First-principles data

non-crystalline In–Ga–Zn oxide with [In]:[Ga]:[Zn] = 1:3:6, Zn atom (bonded to 4 O; to 5 O without the defect; 2.55 Å from the defect) at an O vacancy (charge +2; the missing O was bonded to 2 Ga and 2 Zn; nearest metals Zn at 2.4 Å, Ga at 2.4 Å, Zn at 2.5 Å, Ga at 3.0 Å and Zn at 3.1 Å)
functional: DFT (r2SCAN)
remark: such values missed their lab check; a learned potential made the glass
quadrupole coupling C_Q of ⁶⁷Zn: 42.8 MHz
field-gradient asymmetry η: 0.06

clean (001) surface of germanium with 2×1 periodicity, neutral Sn atom on Ge's site, surface supercell of 1.28 nm²
functional: r2SCAN+rVV10
remark: includes a rearrangement of the surface
mean length of the Sn atom's bonds to the host (in the third atomic layer (under a dimer row)): 2.83 Å

bare, unpassivated (0001) surface of the α polymorph of Al2O3, C atom (bonded to H and 2 C, and to Al of the surface) of intact adsorbed thiophene, adsorbate coverage of 0.73 per nm²
functional: HSE06 ΔSCF on r2SCAN+rVV10 geometries
remark: not checked against measurements
core-level C 1s binding-energy shift (relative to C bonded to H and 2 C in gaseous thiophene): 0.29 eV

gas-phase dissociative electron attachment e⁻ + Mg(SMe)2 → Mg(SMe) + SMe⁻
functional: CCSD(T)//ωB97X-D3(BJ)
remark: not checked against measurements
thermochemical threshold energy at 0 K: 1.43 eV

Si2W (I4/mmm), magnesium impurity atoms dissolved, chemical-potential range limited by precipitation of the pure elements or by vacancies forming spontaneously, without other compounds as competing phases
functional: RPBE on r2SCAN geometries
remark: the same calculation in r2SCAN missed its lab check; may not be converged with the cell's size; this route is in doubt
equilibrium activation energy of diffusion by Si vacancies, from its most stable site (W-rich): 2.18 eV
equilibrium activation energy of diffusion by Si vacancies, from its most stable site (Si-rich): 2.63 eV

amorphous InGaZnO4 of low density (5.24 g/cm³), O atom (bonded to 2 In and 2 Zn; 3.76 Å from the defect) at interstitial H (charge +1; as a hydroxyl; nearest metals Zn at 2.5 Å, Zn at 2.6 Å, Zn at 2.6 Å, In at 2.7 Å and In at 3.2 Å)
functional: LAK on r2SCAN geometries
remark: such values missed their lab check; a learned potential made the glass; includes a lasting rearrangement of the glass
quadrupole coupling C_Q of ¹⁷O: 2.43 MHz

non-crystalline In–Ga–Zn oxide with [In]:[Ga]:[Zn] = 1:2:1, Ga atom (bonded to 5 O; 3.67 Å from the defect) at an O vacancy (charge +2; the missing O was bonded to 1 Ga and 3 Zn; nearest metals Zn at 2.2 Å, Zn at 2.4 Å, Ga at 2.7 Å, Zn at 2.9 Å and In at 3.5 Å)
functional: HSE06 on r2SCAN geometries
remark: such values missed their lab check; a learned potential made the glass
quadrupole coupling C_Q of ⁷¹Ga: -10.8 MHz

Si, (S(Si)–B(Si)) defect complex, charge 0, spin 1/2, about C3v symmetry, nucleus: Si with 4 Si at 2.35 to 2.38 Å, 3.79 Å from the atom with the most spin, mean of 6 alike
functional: r2SCAN on HSE06 geometries
remark: probably depends on the cell's size
net spin on the atom (in its Voronoi cell): 0.012 electrons

Al3Ni (Pnma), 0.2 at.% excess Al
functional: PBEsol + dilute-defect thermodynamics
remark: the same calculation in r2SCAN missed its lab check on diffusion in compounds
effective activation energy at 300 °C of diffusion by the Al vacancy, formation plus migration (along a): 2.50 eV
effective activation energy at 300 °C of diffusion by the Al interstitial, formation plus migration (along a): 2.38 eV
effective activation energy at 300 °C of diffusion by the Ni interstitial, formation plus migration (along a): 3.56 eV

gas-phase ion-pair dissociation e⁻ + WCl3Br → WCl2Br⁺ + Cl⁻ + e⁻
functional: r2SCAN-D4//ωB97X-D3(BJ)
remark: not checked against measurements; a ground state's spin is unsure
thermochemical threshold energy at 0 K: 8.44 eV

hydroxylated β-Ga2O3(010) surface with 5.8 terminal and 5.8 bridging OH groups per nm², band of the antisymmetric Ga-O stretch of OH bonded to two Ga (mixed with the skeletal bend at OH bonded to two Ga; Ga-O stretch of OH bonded to Ga; 8 modes per cell), simulation cell of 1.4 nm²
functional: DFT (PBEsol)
remark: not checked against measurements; less sure, as it couples to atoms that were held
infrared intensity (per cell, field normal to the surface): 14 km/mol

single Au adatom on free-standing pristine monolayer 1H-WSe2 under 6% biaxial tensile strain, at its adsorption site
functional: r2SCAN+rVV10
remark: this method missed its lab check
distance from the sheet's mid-plane: 3.57 Å

Ir at an Ni site in a-Ni50Zr50, average over sites
functional: DFT (r2SCAN)
remark: not checked against measurements; a learned potential made the glass; only 2 sites gave a value
substitution energy (against bulk Ir and bulk Ni): -1.14 eV

bare CoSi2(111), ending in a Si-Co-Si trilayer, C atom (bonded to 3 H and C; one of 4 alike) of intact adsorbed SiH2(NEt2)2, coverage 0.91 per nm²
functional: r2SCAN ΔSCF on r2SCAN+rVV10 geometries
remark: its lab check passed, but had no case like this; partly dissociated, with a bond stretched by over 18%; at best metastable, as a reacted form is lower
core-level C 1s binding energy (from the Fermi level, calibrated to one measured line): 284.49 eV

non-crystalline In–Ga–Zn oxide with [In]:[Ga]:[Zn] = 4:1:1, In atom (bonded to 6 O; 3.97 Å from the defect) at an O vacancy holding one H (charge -1; as H on metal; the missing O was bonded to 1 In and 2 Ga; nearest metals Zn at 1.7 Å, In at 1.8 Å, In at 2.3 Å, In at 2.4 Å and Ga at 3.5 Å)
functional: LAK on r2SCAN geometries
remark: such values missed their lab check, which had only other elements; a learned potential made the glass; metals trap two of the electrons, and in HSE06 such forms are almost never as stable as charge +1
quadrupole coupling C_Q of ¹¹⁵In: -177 MHz

non-crystalline In–Ga–Zn oxide with [In]:[Ga]:[Zn] = 4:2:3, Ga atom (bonded to 4 O at 1.84 to 1.88 Å), sample 3, generated by quenching, no defect introduced
functional: LAK on r2SCAN geometries
remark: such values missed their lab check; a learned potential made the glass
quadrupole coupling C_Q of ⁷¹Ga: 17.7 MHz